compound	symmetry	functional	result
TlFe2PdBr8	Cm	r²SCAN+U+rVV10	hole effective mass at 4 degrees from the crystallographic a direction 1.9 m_e; mh* (∥ b) 2.8 m_e; effective mass of holes at 4° to the ab-plane normal 5.0 m_e
GaRbH₃	Imm2	r²SCAN shifted to the HSE06 gap	static refractive index n(0) 1.71; clamped-ion dielectric permittivity ε(∞) 2.94; refractive index at a wavelength of 589 nm 1.77; birefringence Δn at long wavelengths 0.121; birefringence value (Δn) at λ = 589 nm 0.151; Abbe value 19
In₃TiSc₄	I4/mmm	r2SCAN meta-GGA	D(EF) 0.52 per eV per atom
Mg6InGa5	Immm	r2SCAN meta-GGA	number of 4p electrons per gallium atom in filled states 2.8; EF-referenced center of mass of the occupied Ga 4p partial DOS -3.04 eV